When the band of the bend of OH bonded to Si (mixed with the Si-O stretch of OH bonded to Si; 6 modes per cell) at the reacting site after the step O-H* + MoOCl4 → O-MoOCl3* + HCl on α-cristobalite SiO<sub>2</sub>(101) surface with 4.9 single silanol groups per nm² (1.6 nm² cell) is calculated with DFT-PBEsol (remark: such values missed their lab check in r2SCAN+rVV10; the product may have lower forms), the intensity-weighted mean harmonic frequency is 888 1/cm. We ran DFT (r2SCAN) on O at the Σ5 (310)[001] symmetric tilt grain boundary in bcc Mo (interstitial, 3.19 solute atoms per nm²) and found that its d<sub>min</sub>(O-Mo) is 2.10 Å, its Bader charge of the O solute is -1.25 e and its Δδ<sub>n</sub> (normal expansion, relative to clean GB) is 0.09 Å. We ran DFT (r2SCAN) on an O atom (bonded to 3 In; 3.19 Å from the defect) at an O vacancy holding one H (charge -1; as H on metal; the missing O was bonded to 2 In and 1 Ga; nearest metals Zn at 1.7 Å, In at 2.0 Å, In at 2.5 Å, Zn at 3.0 Å and Ga at 3.5 Å) in a-InGaZnO<sub>4</sub> cooled at a rate of 270 × 10¹² K/s (remark: not checked against measurements; a learned potential made the glass; it may ionize in a larger cell; metals trap two of the electrons, and in HSE06 such forms are almost never as stable as charge +1; without the cell's charged background, about 0.2 eV higher per unit of positive charge; with the core hole its sign may differ) and found that its ΔE<sub>B</sub>(O 1s, initial state) with respect to the pristine-film O average is -0.68 eV and its initial-state ΔBE(O 1s) vs. the same atom without the defect is -0.11 eV. We ran hybrid DFT (HSE06) on near-interfacial H_i defect in an a-HfO<sub>2</sub>/a-SiO<sub>2</sub> stack (0.5 Å into the amorphous SiO2 from interface 2, bonded to 1 O at charge +1, bonded to 1 Si at charge -1) (remark: one site in one model; shallow levels aren't counted) and found that its q(E<sub>F</sub> = E<sub>VBM</sub>), a-HfO<sub>2</sub> is 1 e and its q at E<sub>F</sub> = E<sub>CBM</sub> of amorphous HfO<sub>2</sub> is -1 e. We ran r2SCAN on HSE06 geometries on a Ta interstitial defect in diamond cubic Si in Fd-3m (charge 0, spin 1/2, about C3v symmetry, nucleus: Si with 4 Si at 2.32 to 2.40 Å and 1 Ta at 2.52 Å, 2.52 Å from the atom with the most spin) (remark: sensitive to the k-mesh; the isotropic part lacks core polarization) and found that its ²⁹Si isotropic hyperfine coupling constant is 22.1 MHz and its silicon-29 dipolar hyperfine coupling constant (A∥ − A<sub>iso</sub>)/2 is -2.25 MHz. We ran binary-encounter-Bethe (BEB) theory on Hartree-Fock orbitals with an ωB97M-V threshold on gaseous NbCl4(SMe) (name: tetrachloro(methanethiolato)niobium) (remark: not checked against measurements; Hartree-Fock's electronic state may differ from DFT's) and found that its peak total electron-impact ionisation cross-section is 21.7 Å² and its incident electron energy at maximum ionization cross section is 72 eV. When the gas-phase dissociative electron attachment e⁻ + Rh(NMe2) → Rh⁻ + NMe2 is calculated with ωB97M-V//ωB97X-D3(BJ) (remark: not checked against measurements; an atom's spin-orbit lowering may be too small), the 0 K thermochemical limit for the reaction is 1.30 eV. When the reaction N2H4(g) → N2H3* + H* (dissociative adsorption; N2H3 goes to the Ga adatom and H to the N rest atom) at an adatom and the nearest rest atom (bare Ga and bare N) on clean GaN(000-1)-2×2 with Ga adatoms (1.05 nm² cell) is calculated with r2SCAN+rVV10, the d(N–Ga) at the TS (bond formed) is 2.04 Å, the d(H–N) at the TS (bond formed) is 1.43 Å, the d(N–H) at the TS (bond cleaved) is 1.27 Å and the lower bound on the magnitude of the imaginary frequency at the transition state is 1149 1/cm. When the aqueous cleavage of the Si-C bond of Si(OH)3-C2H5 (a cluster model of a low-k film, as made or after a plasma) by water (3 further explicit waters, in pure water, dissociative path) is calculated with PBE0-D3(BJ)/SMD//B3LYP-D4 (remark: this method missed its lab check), the Δ‡G at 25 °C (greatest increase from the reactants or any preceding local minimum) is 192.6 kJ mol⁻¹ and the log10 of the pseudo-first-order Eyring rate constant per bond in s⁻¹ at 25 °C in pure water is -21.0. When a surface Ru atom (bonded to 9 Ru, and to N of the adsorbate; 1.1 Å below the adsorbate-free surface's top heavy atom) beside intact adsorbed NMe3 on Ru(0001)-(2×2) with 0.25 ML of O in hcp sites (coverage 0.99 per nm²) is calculated with PBEsol ΔSCF on r2SCAN+rVV10 geometries (remark: its lab check passed, but had no case like this), the Ru 3d5/2 XPS peak position on a Fermi-referenced binding-energy scale calibrated with one measured line is 279.68 eV and the Ru 3d5/2 BE shift from the substrate signal is -0.31 eV. When Br substituting for Se in rhombohedral InSe (on the 3a site with 3 In neighbours at a mean 2.65 Å) is calculated with r2SCAN+rVV10, the Bader charge on Br for defect charge state q = +1 is -0.56 e. In experiments on MoSi2 (I4/mmm), the work function is 4.73 eV. We ran r2SCAN+rVV10//rev-vdW-DF2 on the (101) face of MoSi<sub>2</sub> in I4/mmm (outer planes as cut: Si/Mo/Si/Si at depths of 0.0/1.0/2.0/3.0 Å, axes: 3.2 × 3.2 × 7.9 Å) (remark: not checked against measurements) and found that its E<sub>vac</sub> − E<sub>F</sub> is 5.13 eV. We ran transition-state theory on rev-vdW-DF2 on r2SCAN+rVV10 geometries on one Ne atom in AlN in non-crystalline form (remark: not checked against measurements; a learned potential made the glass; uncertain by an order of magnitude or more; a real film may be far more permeable) and found that its log10 of the permeability coefficient in mol/(m·s·Pa) at infinite dilution and 25 °C, median over 5 simulation cells is -86.3, its log10 of the permeability coefficient in mol/(m·s·Pa) at infinite dilution and 200 °C, median over 5 simulation cells is -59.7 and its log10 of the permeability coefficient in mol/(m·s·Pa) at infinite dilution and 400 °C, median over 5 simulation cells is -46.2. When the surface reaction SiFN(CH<sub>3</sub>)<sub>2</sub>(ads) → SiN(CH<sub>3</sub>)<sub>2</sub>(ads) + F(ads) on C49-TiSi<sub>2</sub>(021) with Si termination (lattice parameters a < c < b) is calculated with optB88-vdW//rev-vdW-DF2 (remark: the same calculation in rev-vdW-DF2 missed its lab check), the energy barrier for the surface reaction from the adsorbed initial state is 0.83 eV. We ran DFT (LDA) on perovskite SrTiO3 ((110) film clamped to the lattice of SrMoO3, space group Cc, pseudocubic axes a ≤ b) (remark: not checked against measurements; omits the quantum motion that keeps real SrTiO3 non-polar) and found that its mean polar off-centring of titanium along the a axis is 0.022 Å, its mean Ti polar displacement along the b axis is 0.024 Å and its site-averaged Ti polar displacement δ<sub>c</sub> is 0.093 Å. When an isolated system of one neutral neon atom and one neutral technetium atom (lowest electronic state found, relative to the separate atoms) is calculated with scalar-relativistic MP2 (remark: not checked against measurements), the interaction potential at an internuclear distance of 1.3 Å is 19.95 eV, the interaction potential at an internuclear distance of 1.4 Å is 13.22 eV, the interaction potential at an internuclear distance of 1.5 Å is 9.077 eV, the interaction potential at an internuclear distance of 1.6 Å is 6.342 eV, the interaction potential at an internuclear distance of 1.8 Å is 2.940 eV and the interaction potential at an internuclear distance of 2 Å is 1.504 eV. We ran DD-PBE0 on HSE06 geometries on As substituting for N in beta-Si<sub>3</sub>N<sub>4</sub> (charge +1, spin 1/2, on the N site with 3 Si at a mean 1.73 Å, about C3h symmetry, nucleus: As with 3 Si at 2.18 Å, part of the defect and with the most spin) (remark: this charge is never the stable one) and found that its arsenic-75 quadrupolar coupling constant C<sub>Q</sub> is 186 MHz and its N↑ − N↓ in the atom's Voronoi cell is 0.611 electrons. When the reaction SiOC(CH3)(CHC(CH3)(O))* → acac* + Si* on Si-terminated NiSi2(111) (acac: acetylacetonate) is calculated with optB88-vdW//rev-vdW-DF2 (remark: the same calculation in rev-vdW-DF2 missed its lab check), the energy barrier for the surface reaction from the adsorbed initial state is 1.03 eV. When an isolated system of one neutral cobalt atom and one neutral cesium atom (lowest electronic state found, classical scattering by the repulsive part of the potential, Cs striking Co at rest, by laboratory energy) is calculated with scalar-relativistic r2SCAN (remark: not checked against measurements), the nuclear stopping power per unit atomic number density at 326 eV is 587 eV Å², the nuclear stopping power per unit atomic number density at 977 eV is 1140 eV Å², the nuclear stopping power per unit atomic number density at 3255 eV is 2130 eV Å² and the nuclear stopping power per unit atomic number density at 9766 eV is 3390 eV Å². We ran B2GP-PLYP-D3(BJ)//ωB97X-D3(BJ) on dissociative electron ionisation of isolated Ni(CO)<sub>2</sub>(PF<sub>3</sub>) (products: Ni(CO)(PF<sub>3</sub>), CO⁺, 2 e⁻) (remark: not checked against measurements) and found that its 0 K thermochemical limit for the reaction is 15.88 eV. When a Si vacancy in Zr<sub>2</sub>Si in I4/mcm is calculated with RPBE (remark: the same calculation in r2SCAN missed its lab check on diffusion in compounds), the c-axis migration barrier is 1.52 eV and the E<sub>a</sub> of diffusion along [001], formation energy included, stoichiometric material at 300 °C is 3.82 eV. We ran r2SCAN+rVV10 on a surface Rh atom (bonded to 9 Rh, and to S of the adsorbate; 0.1 Å above the adsorbate-free surface's top heavy atom) beside intact adsorbed thiophene on adsorbate-free Rh(111) (coverage 1.01 per nm²) (remark: at best metastable, as a reacted form is lower) and found that its min. Rh-Rh bond distance is 2.67 Å, its longest Rh–Rh bond length is 2.74 Å and its distance from surface Rh to the bonded S atom of the adsorbate is 2.26 Å. We ran scalar-relativistic r2SCAN on an isolated system of one neutral lithium atom and one neutral neon atom (lowest electronic state found, spin-unrestricted) and found that its net unpaired electron count at an internuclear distance of 0.05 Å is 1, its net unpaired electron count at an internuclear distance of 0.07 Å is 1, its net unpaired electron count at an internuclear distance of 0.1 Å is 1, its net unpaired electron count at an internuclear distance of 0.125 Å is 1, its net unpaired electron count at an internuclear distance of 0.15 Å is 1 and its net unpaired electron count at an internuclear distance of 0.2 Å is 1. When the reaction AlMe3 → AlMe2* + Me* (AlMe3 = trimethylaluminium) at a full inhibitor layer of acetic acid (bound by AcOH + OH* → C2H3O2* + H2O; 5.4 per nm²), less one molecule per cell, on amorphous Al<sub>2</sub>O<sub>3</sub> surface bearing 7.2 OH groups per nm² (1.11 nm² cell, gas at 10 Pa) is calculated with transition-state theory on optB88-vdW//r2SCAN+rVV10 (remark: not checked against measurements; from a constrained structure, not a true saddle; one patch of a glass that a learned potential made; the reference layer relaxed to a lower form; the slab has a lower form; with estimated vibrations), the common logarithm of the forward reaction rate coefficient (per second, from the adsorbed state) at 250 °C is -10.4.